First-principles data

HfZr3O8 (space group Pmm2), neutral oxygen vacancy (V_O) (site 6 of 6), 24-atom supercell
functional: HSE06@PBE
calculated largest Eg near the Fermi energy: 3.512 eV
calculated E_LUMO − E_HOMO: 1.967 eV

HgZnS2 (space group Cm), neutral mercury-on-zinc antisite defect (Hg_Zn) (site 1 of 3), 36-atom supercell
functional: revTPSS
calculated largest Eg near the Fermi energy: 0.523 eV
calculated E_LUMO − E_HOMO: 0.523 eV